DFT results

DFT-r2SCAN gives the neutral Sn vacancy (V$_{\mathrm{Sn}}$) in Ca$_4$SnP (space group P4/mmm, tetragonal) (periodic cell with 24 atoms) a mean outward shift of the defect site's first shell of neighbours of -0.015 Å and a largest shift of a host atom of 0.027 Å.